{"formula": "amorphous InGaZnO_x (In/Ga/Zn molar ratio 2/3/1)", "case": "O atom (bonded to 1 In and 2 Ga; to 2 In and 2 Ga without the defect; 3.76 Å from the defect) at an O vacancy (charge +2; the missing O was bonded to 1 In and 2 Ga; nearest metals In at 2.0 Å, Ga at 2.3 Å, Ga at 2.5 Å, Ga at 3.5 Å and Ga at 3.7 Å)", "xc": "r2SCAN meta-GGA", "remark": "not checked against measurements; a learned potential made the glass; includes a lasting rearrangement of the glass; without the cell's charged background, about 0.2 eV higher per unit of positive charge; with the core hole its sign may differ", "initial-state O 1s binding-energy shift (relative to its element's mean in the defect-free film) [eV]": 0.32, "initial-state O 1s binding-energy shift (relative to the same atom without the defect) [eV]": -0.12}
{"formula": "Cl_O in amorphous In-Ga oxide (In:Ga = 1:2)", "xc": "HSE06 (relaxed in HSE06)", "remark": "a learned potential made the glass; not checked against measurements; a lower hop is often missed; one hop doesn't show how mobile it is", "standard deviation over sites of the lowest single-hop barrier (charge +1, Cl moves to another place) [eV]": 0.80}